Simulation summary

We ran optB88-vdW//rev-vdW-DF2 on the bond-breaking step IrCl3* → IrCl2* + Cl* on boron-precovered iridium (111), 21.3 B nm⁻² (1.03 nm² cell) (remark: the same calculation in rev-vdW-DF2 missed its lab check on clean surfaces' barriers; the surface itself rearranges; it may split as it lands; the barrier may be too high, as the path starts above the reactants' lowest state; the saddle has no imaginary mode on a rigid slab; the search may have missed a lower arrangement of the layer) and found that its activation energy (E_a) relative to the adsorbed reactant state is 0.27 eV.

When CH2CNH adsorbed on Co/Si-terminated CoSi2(110) is calculated with rev-vdW-DF2 (remark: this method missed its lab check on binding energies), the Gibbs adsorption energy within the harmonic approximation at 200 °C and 10 Pa is -0.98 eV, the Gibbs adsorption energy within the harmonic approximation at 300 °C and 10 Pa is -0.69 eV and the Gibbs adsorption energy within the harmonic approximation at 400 °C and 10 Pa is -0.41 eV.

We ran r²SCAN on r²SCAN+rVV10 geometries on an O atom (bonded to C and Si, and to Si of the surface; O-C 1.49 Å, O-Si 1.85 Å, O-surface Si 1.75 Å) of intact adsorbed Si(OEt)4 on bare β-Si3N4(0001) (coverage 0.67 per nm²) (remark: the surface is metastable, as it has a lower form; partly dissociated, with a bond stretched by over 18%) and found that its ground-state q_Bader(O) is -1.44 e, its Bader atomic charge q(O) in the core-hole final state, hole charge counted is -0.86 e and its increase in the adsorbate's Bader electron population with the core hole (an overestimate of the charge transfer) is 0.19.

When an orthorhombic (Pca2_1) ZrO2(001) ferroelectric capacitor with Pt(110) electrodes at zero bias (8 cation planes thick, fcc Pt strained to fit the film, abrupt single-domain model, polarization counted from cubic fluorite, polarized from bottom to top, with one O moved from the film's outermost layer into the electrode at the top interface, one per 80 Å², neutral cell) is calculated with r²SCAN+rVV10 (remark: not checked against measurements; the electrode is strained by up to 5.3%; an electrode reconstructed; the defect may be spread over several sites), the defect-induced Bader electron gain of the bottom electrode's own atoms is 0.00, the Bader electron transfer from the defect to the top electrode atoms is 0.27, the net Bader charge of the moved O is -0.74 e and the insertion depth of the moved O relative to the first metal plane of the electrode is 1.97 Å.

We ran DFT-PBEsol on RP Sr5Hf4O13 (stress-free, space group Cmc21, the ideal Ruddlesden-Popper cell's axes a ≤ b, single domain at 0 K and fixed strain) (remark: not checked against measurements) and found that its differential permittivity along b averaged over fields from −1 to +1 MV/cm is 28.9, its field-induced polarization at 1 MV/cm along the b axis, for the stiffer field polarity is 2.45 μC/cm², its stored energy density ∫E dP from 0 to 1 MV/cm along b, on the stiffer side of the P–E curve is 1.22 J/cm³, its field-induced polarization at 1 MV/cm along b in the softer sense is 2.48 μC/cm² and its energy storage density at 1 MV/cm along b, in the softer direction is 1.24 J/cm³.

When the Σ9 (221)[1-10] symmetric tilt grain boundary in fcc Cu (pulled along its normal at 0 K with the lateral lattice held, 40-site bicrystal 2.5 Å across at its narrowest with boundaries 12 Å apart, 450 eV cutoff) is calculated with RPBE (remark: not checked against measurements; a rearranged structure's, as it gave way in part first, so it may depend much on the loading steps; usually a few % past an instability), the maximum normal stress in a first-principles tensile test is 11.4 GPa.

We ran DFT-r2SCAN on a Ga atom (bonded to 4 O at 1.81 to 1.90 Å) in amorphous gallium-zinc oxide (1:1 Ga:Zn) (defect-free, quenched sample 6) (remark: such values missed their lab check; a learned potential made the glass) and found that its NQCC C_Q for Ga-71 is -14.8 MHz and its quadrupole asymmetry parameter η is 0.57.

We ran r²SCAN+rVV10 on rev-vdW-DF2 geometries on an ordered monolayer of the carboxylic acid C13H10O2 (R-COOH → RCOO* + ½ H2, R = biphenyl-4-yl) on bare Pt(111) (5 molecules per nm², 2 per cell) (remark: not checked against measurements) and found that its per-molecule reaction energy ΔE_r (from the uncoated surface and gaseous reactant, ΔE_r < 0 favorable) is -1.11 eV and its work function of the bare surface is 5.84 eV.

We ran LAK on r²SCAN geometries on an O atom (bonded to 4 In; 3.99 Å from the defect) at an O vacancy holding two H (charge +2; as one H on metal and a hydroxyl; the missing O was bonded to 2 In and 1 Ga; nearest metals Ga at 1.7 Å, In at 2.3 Å, In at 2.9 Å, In at 3.3 Å and Zn at 3.4 Å) in amorphous In-Ga-Zn-O (In:Ga:Zn = 3:1:1) (remark: such values missed their lab check; a learned potential made the glass; includes a lasting rearrangement of the glass) and found that its ¹⁷O NMR quadrupolar coupling parameter C_Q is 2.78 MHz.

We ran DFT-PBEsol on lateral Sn transport along the coincidence interface of the (111) face of Rh with the Si-terminated (111) face of 3C-SiC (matched at 4:3 surface cells, rotated by 30°, SiC strained by 0.7% and 0.7%) (remark: the same calculation in r2SCAN missed its lab check; an idealized interface) and found that its substitutional tin energy relative to the most stable tin state there is 0.00 eV and its excess energy of the Sn_Rh–V_Rh defect complex over the most favorable Sn state there is 1.35 eV.

When a 4-atom Mn cluster on α-cristobalite SiO2(101) with 4.9 F per nm² (lowest flat-lying form) is calculated with r²SCAN+rVV10 (remark: the flat form isn't level), the shortest intracluster Mn–Mn distance is 2.56 Å, the minimum distance to surface F atoms is 2.03 Å, the total Bader charge of the cluster is 1.37 e, the net Hirshfeld spin moment of the cluster is 0.0 Bohr magnetons and the adhesion energy of the cluster to the support, without cluster relaxation energy (positive = attractive) is 1.44 eV.

We ran DD-PBE0 on HSE06 geometries on As on N's site next to Fe on Ga's site in wurtzite GaN in P63mc (charge -1, spin 2, about C1 symmetry, nucleus: Ga with 4 N at 1.94 to 1.95 Å, 4.64 Å from the atom with the most spin) and found that its e²qQ/h for ⁶⁹Ga is 1.73 MHz and its ∫(ρ↑ − ρ↓) dV over the atom's Voronoi cell is 0.009 electrons.

When a Cl atom (in Cl3Si; bonded to Si; one of 3 alike) of reacted SiCl4 (split into Cl3Si (on O) and Cl (on Zn)) on wurtzite ZnO(10-10) fluorinated to 11.9 F/nm² (coverage 0.75 per nm²) is calculated with PBEsol ΔSCF on r²SCAN+rVV10 geometries (remark: its lab check passed, but had no case like this; the surface is metastable, as it has a lower form; other products may be lower), the Cl 2p3/2 core ionization energy (relative to the vacuum level of the surface with no adsorbate, calibrated using one experimental peak) is 206.55 eV.

When the etch step CHF3(g) → CHF2 (on 1 O) + F (on 1 Ge) (CHF3 breaking its C-F bond) on bare (110) surface of rutile GeO2 (1.07 nm² cell) is calculated with r²SCAN+rVV10 (remark: sensitive to the slab's thickness), the slab HOMO energy vs. vacuum before the reaction step is -8.28 eV, the LUMO level of the slab before the etch step (E_vac = 0) is -6.02 eV and the difference in outward supercell dipole between the transition state and the starting surface (TS minus surface) is 0.70 e Å.

When cubic rocksalt (B1) ZnO doped with indium on 8.33% of the cation sites, charge-balanced by vacancies on 4.17% of the cation sites (stress-free, one quasi-random Zn42In4O48 cell) is calculated with HSE06 on r²SCAN+rVV10 geometries (remark: this method missed its lab check), the calculated electronic band gap (counting any defect levels) is 2.61 eV.

When a freestanding (110) thin film (t = 1.3 nm) of cubic Al3Sc in #221 (9 atomic layers, both faces Al-terminated, with 4.2 Cl atoms/nm² adsorbed in an ordered layer on the top face, 300 K, current along [001], by projection on atomic spheres) is calculated with DFT-r2SCAN, the ballistic conductance fraction on the Cl adatoms is 1.5 %, the ballistic conductance projected onto layer 1 from the top (Al), normalised to the total is 5.0 %, the relative contribution of atomic layer 2 from the top (aluminum and scandium) to the ballistic conductance is 19.3 %, the ballistic conductance projected onto layer 3 from the top (Al), normalised to the total is 3.8 %, the relative contribution of atomic layer 4 from the top (aluminum and scandium) to the ballistic conductance is 13.9 % and the ballistic conductance projected onto layer 5 from the top (Al), normalised to the total is 4.8 %.